Calculated properties

1. Ge2Sb2Te5 (space group Cm), +3% biaxial strain in the (001) plane, other dimensions held: rev-vdW-DF2 ⟨σ∥⟩ (tension positive) 2.313 GPa
2. ordered PbS₀.₅Se₀.₅ (space group No. 160): PW91 (remark: doubtful: it includes the strain energy of another functional's geometry) enthalpy of formation -0.44 eV/atom
3. Ga₂In₂SSe₃ (space group No. 156): PBE+D3(BJ) minimum optical phonon frequency ω_min at the Γ point (imaginary modes negative) 19.84 cm⁻¹
4. Pt₂Os (space group No. 71): LDA (VWN) computed band gap 0.00 eV